Calculated properties

MgCd₃SeTe₃ in Pmm2, +2% [010] uniaxial strain, lateral dimensions fixed
functional: GGA-PBEsol
total energy per atom referenced to zero strain: 2.644 meV atom⁻¹
σ_uniaxial (tensile > 0): 1.302 GPa